Computed values

With BEEF-vdW, we obtain for CoGaSn (Ima2) a cell volume per atom of 16.7 A^3/atom.
With MS-PBEl, we obtain for a slab cut parallel to the (100) plane of CuZn2Al (thickness ≈ 9 Å, indices referred to the ordered cell) (remark: doubtful) a N(E) within ~0.2 eV of E_F of 0.280 states/eV per atom.
With HISS, we obtain for the RuCoCuAl(110) surface (F-43m) (6.1 Å thick layer) (remark: doubtful: the cell's symmetry or starting geometry may have kept it from a lower structure) an electron work function of 4.55 eV.
With GAM, we obtain for SrCuSb (P63/mmc) a N(E) within ~0.4 eV of E_F of 0.262 states/eV per atom.
With DFT-PBEsol, we obtain for YUBi2 (P4/mmm) a cell volume per atom of 30.3 A^3/atom.
With DFT-PBEsol, we obtain for a neutral Al-on-Mg antisite in MgSc2Al9 (P4/mmm) (48-atom cell, from the pure elements) an energy of formation of 0.23 eV.
Calculations on SrCaPd2Ga4Si2 (C2) with DFT-HSE06 yield a N(E) within ~0.4 eV of E_F of 0.253 states/eV per atom and a ΔH_mix relative to CaPdGa2Si (Imm2) and SrPdGa2Si (Imm2) of 3.165 meV per atom.
With LDA+U+SOC, we obtain for GdYPd6In (P3m1) (remark: doubtful: it includes the strain energy of another functional's geometry) a ΔH_mix relative to Gd2Pd6In (P-3m1) and Y2Pd6In (P-3m1) of -0.085 meV per atom.
With DFT (LDA), we obtain for ZrAl2Si (I4/mmm) a N(E) within ~0.2 eV of E_F of 0.433 states/eV per atom and a mean Fermi speed of 5.057 10⁵ m/s.
With N12, we obtain for Nb substituting for Zr (next to 4 Hf, 4 Zn and 4 Zr) in HfZr4Zn3 (P4/mmm) (1 in 16) a N(E) within ~0.4 eV of E_F of 0.842 states/eV per atom.
Calculations on Si at the Al position (site 1 of 2) in HgAl2S4 (I-4) (1 in every 10 substituted) with r2SCAN+D3(BJ)-ATM yield an energy of substitution of 2.68 eV.
Calculations on Ta5Cr (C2/m) with DFT-r2SCAN yield a cell volume per atom of 17.0 A^3/atom.
Calculations on the Ca3Pd2In3Ge(10-10) surface (P-62m) (19.7 Å thick layer) with DFT-r2SCAN yield a ⟨d_NN⟩ of 2.882 Å, a film thickness (nucleus to nucleus) of 18.28 Å and a shortest nearest-neighbor distance of 2.710 Å.
With DFT-r2SCAN, we obtain for a slab cut parallel to the (110) plane of Mn2CoZn (thickness ≈ 8 Å, Ge substituted for the outermost Zn) a N(E) within ~0.2 eV of E_F of 0.507 states/eV per atom, a spin polarisation in the vicinity of the Fermi level of 4.89 % and a maximum atom-resolved spin moment of 3.672 μ_B.
Calculations on Ta at the Lu position in beta-lutetium pyrosilicate (1 in every 6 substituted) with MACE-MPA-0 (machine-learned potential) yield an energy of substitution of 4.65 eV.
With r2SCAN-L, we obtain for a neutral native Te interstitial in SnGe5Te6 (Cm) (36-atom host supercell, chemical potentials taken from the elemental phases) (remark: doubtful: it includes the strain energy of another functional's geometry) an energy of formation of 2.52 eV.
With DFT-HSE06, we obtain for the Ti3TaC2N2(11-20) surface (R-3m) (4.6 Å thick layer) a N(E) within ~0.2 eV of E_F of 0.297 states/eV per atom.
With DFT-PBEsol, we obtain for the YAgSe2(001) surface (P212121) (13.6 Å thick layer) an EA of 4.78 eV.
With DFT-PBEsol, we obtain for a slab cut parallel to the (10-11) plane of zirconium diboride (thickness ≈ 13 Å, Ta substituted for the outermost Zr) a N(E) within ~0.2 eV of E_F of 0.165 states/eV per atom.
With DFT-r2SCAN, we obtain for the Au8Zn2Sn(100) surface (C2/m) (7.1 Å thick layer) (remark: doubtful) an electron work function of 4.91 eV.
Calculations on a neutral Ti vacancy (site 1 of 2) in Ti6C5O (C2/m) (36-atom cell) with DFT-PBEsol yield a N(E) within ~0.4 eV of E_F of 0.241 states/eV per atom.
Calculations on a neutral S-on-Se antisite (site 2 of 3) in WMoSSe3 (Pmm2) (48-atom cell, from the pure elements) with r2SCAN+rVV10 yield an energy of formation of -0.48 eV.
With DFT (LDA), we obtain for the Co4Pt4Ni(110) surface (I4/mmm) (11.2 Å thick layer) an electron work function of 5.47 eV.
Calculations on V3Pd2 (I4/mmm) with OFR2 yield a N(E) within ~0.4 eV of E_F of 0.901 states/eV per atom.
Calculations on Mg5LaY2 (Fmmm) with OFR2 yield a computed band-gap energy of 0.00 eV.
Calculations on the LaPdCd(10-10) surface (P-62m) (6.6 Å thick layer) with vdW-DF-cx yield a N(E) within ~0.2 eV of E_F of 0.869 states/eV per atom.
Calculations on Sn at the Ag position in orthorhombic AgCNS (1 in every 8 substituted) with DFT-HSE06 (remark: doubtful: it includes the strain energy of another functional's geometry) yield an energy of substitution of 1.68 eV.
With r2SCAN+SOC, we obtain for V7Rh (I4/mmm) a N(E) within ~0.2 eV of E_F of 0.856 states/eV per atom.
With HISS, we obtain for In at the Co position in double perovskite La2CoPtO6 (1 in every 4 substituted) a net magnetic moment of the simulation cell (spin only) of 8 μ_B and a maximum atom-resolved spin moment of 2.697 μ_B.
With DFT (LDA), we obtain for Mn at the vanadium position (next to 3 Ge and 7 Si) in V2Mo2Ge3Si5 (Amm2) (1 in every 6 substituted) (remark: doubtful: it includes the strain energy of another functional's geometry) an energy of substitution of 0.49 eV.
Calculations on the (010) surface of Ba6Mg2In (Fmmm) (14.9 Å film) with r2SCAN+SOC yield a N(E) within ~0.2 eV of E_F of 0.900 states/eV per atom.
Calculations on Fe at the Mo position (next to 6 S) in WMo3S6Te2 (P-6m2) (1 in every 9 substituted) with rVV10 yield a computed ε(lowest unoccupied) − ε(highest occupied) of 0.000 eV.